First-principles data

Task: estimate the HSE06 result for TaCoGe in F-43m.
Answer: calculated band gap E_g 1.76 eV

Task: estimate the r2SCAN result for InHf29N40 in Cm.
Answer: volumetric mass density 10.55 g/cc, energy above the convex hull of competing phases 36 meV per atom, cohesive energy (E_coh) 7.19 eV atom⁻¹ and density of states at the Fermi energy 0.16 per eV per atom

Q: What does r2SCAN give for Ti2FeHg in P4/nmm, No. 129?
A: The maximum on-site magnetic moment is 1.90 μ_B, the magnetisation μ_0M is 0.00 T and the absolute spin polarisation at the Fermi level is 0.00 %.

Q: What does r2SCAN give for double perovskite barium zinc tungstate?
A: The volumetric mass density is 7.67 g/cc, the energy above the convex hull of competing phases is -17 meV per atom and the cohesive energy (E_coh) is 5.76 eV atom⁻¹.

Q: What does r2SCAN give for Bi24V2O41 in P222?
A: The calculated band gap E_g is 2.15 eV.

Task: estimate the r2SCAN result for Mg2As2O7 in P21/c.
Answer: modulus of elasticity in shear 57 GPa and elastic modulus 145 GPa

Q: What does r2SCAN give for Zn14InGa3O20 in P2/m, No. 10?
A: The surface energy weighted by Wulff facet area fractions is 0.61 J m⁻², the largest {hkl} Wulff area fraction is 63 %, the flatness of the equilibrium crystal shape is 3.06, the elongation of the Wulff shape is 1.02, the sphericity of the Wulff shape is 0.71 and the formation energy at a particle size of 5 nm is -1.660 eV atom⁻¹.

Task: estimate the r2SCAN result for Eu2HfN3 in P-3m1.
Answer: volumetric mass density 10.05 g/cc, energy above the convex hull of competing phases 26 meV per atom, cohesive energy (E_coh) 5.72 eV atom⁻¹ and density of states at the Fermi energy 0.74 per eV per atom

Task: estimate the r2SCAN+rVV10 result for the Hg2Zn2Se3S (0 1 2) surface in Pc, No. 7.
Answer: surface energy σ 0.40 J m⁻²

Task: estimate the r2SCAN result for NbFeSn in Pnma, No. 62.
Answer: maximum on-site magnetic moment 2.66 μ_B, magnetisation μ_0M 0.00 T, absolute spin polarisation at the Fermi level 0.00 % and lowest energy among non-FM spin configurations, referenced to FM -93 meV per magnetic atom

Task: estimate the r2SCAN+rVV10 result for Ti2SiTe2 in R-3m, No. 166.
Answer: E_exf per unit area 26.5 meV/Å^2 and E_exf (no vdW term) 7.7 meV/Å^2

Q: What does r2SCAN give for the (01-2) surface of Y4Zr3O12 in P-1?
A: The surface energy σ is 0.99 J m⁻².

Task: estimate the r2SCAN+rVV10 result for Mg2Ga4O2S5Cl2 in P-3m1, No. 164.
Answer: atomic volume 18.6 A^3/atom

Q: What does HSE06 give for TlLaO3 in P63cm?
A: The calculated band gap E_g is 2.42 eV.

Q: What does r2SCAN give for Zr2TiGe6 in Cmcm, No. 63?
A: The modulus of elasticity in shear is 79 GPa and the elastic modulus is 193 GPa.

Q: What does r2SCAN give for Fe7Cu4Si3 in Cmmm, No. 65?
A: The atomic volume is 11.4 A^3/atom.

Q: What does HSEsol give for In2Ga4Si3O15 in P21/m, No. 11?
A: The atomic volume is 12.4 A^3/atom.

Q: What does r2SCAN+U give for ScRhMo2O8 in Immm, No. 71?
A: The formation energy per atom is -2.19 eV atom⁻¹.

Q: What does r2SCAN give for the pyrochlore Hg2Ta2O7 (1 1 1) surface (remark: may be polar)?
A: The surface energy σ is 1.21 J m⁻².

Q: What does r2SCAN give for the (100) surface of Lu2Y5Ni2 in C2/c (remark: on (100), next to Y)?
A: The DFT-r2SCAN reaction barrier for CH4 dissociation starting from the free molecule and clean surface is 0.56 eV, the r2SCAN CH4* dissociation barrier is 0.69 eV, the CH4 dissociation TS energy (r2SCAN) is 0.56 eV and the CH4 dissociated-state energy with the fragments next to each other (r2SCAN meta-GGA) is -1.17 eV.

Task: estimate the r2SCAN result for Li3Ga2N3 in P3m1, No. 156.
Answer: calculated lowest direct bandgap 1.87 eV and calculated band gap with SOC 1.86 eV

Q: What does r2SCAN+rVV10 give for Ba2LaN2 in R-3m, No. 166?
A: The surface energy weighted by Wulff facet area fractions is 0.43 J m⁻², the largest {hkl} Wulff area fraction is 39 %, the flatness of the equilibrium crystal shape is 1.21, the elongation of the Wulff shape is 1, the sphericity of the Wulff shape is 0.89 and the formation energy at a particle size of 5 nm is -0.901 eV atom⁻¹.

Q: What does r2SCAN+rVV10 give for KCuS in Cmcm, No. 63?
A: The volumetric mass density is 3.09 g/cc, the energy above the convex hull of competing phases is 36 meV per atom and the cohesive energy (E_coh) is 3.53 eV atom⁻¹.

Task: estimate the r2SCAN+rVV10 result for BaSr2La2YTe6 in P-3m1, No. 164.
Answer: E_surf for the lowest-energy termination of the most easily formed face 0.49 J m⁻² and work function of the most stable termination of the lowest-energy surface 2.56 eV

Task: estimate the r2SCAN result for NdTaO4 in I222.
Answer: energy above the convex hull of competing phases 98 meV per atom

Task: estimate the r2SCAN+rVV10 result for Tl4PbTe3 in I4/mcm, No. 140.
Answer: formation energy per atom -0.39 eV atom⁻¹

Task: estimate the r2SCAN result for the (001) surface of Ho15Ga29Sb in Cm (remark: on the Ga2Sb side of (001), next to Ho).
Answer: DFT-r2SCAN reaction barrier for H2 dissociation starting from the free molecule and clean surface 0.09 eV, r2SCAN H2* dissociation barrier 0.33 eV and H2 dissociation TS energy (r2SCAN) 0.09 eV

Q: What does r2SCAN give for the Mn4FeGe3 (0001) surface in P-31m, No. 162 (alternative termination)?
A: The surface energy σ is 1.29 J m⁻².

Q: What does r2SCAN+rVV10 give for K5LiIn2NHS5 in P1, No. 1?
A: The modulus of elasticity in shear is 11 GPa and the elastic modulus is 28 GPa.

Q: What does HSE06 give for aluminum fluoride (AlF3) in R-3, No. 148?
A: The calculated band gap E_g is 9.65 eV.
Experiment gives AlF3 (R-3c) a band gap of 11.0 eV (approximate value).

Task: estimate the r2SCAN result for Hf2Zr4Ru5Pt2 in I4/mmm, No. 139.
Answer: volumetric mass density 11.95 g/cc, energy above the convex hull of competing phases 36 meV per atom, cohesive energy (E_coh) 6.85 eV atom⁻¹ and density of states at the Fermi energy 0.26 per eV per atom

Task: estimate the r2SCAN result for ThRu in Cmcm.
Answer: B_0 120 GPa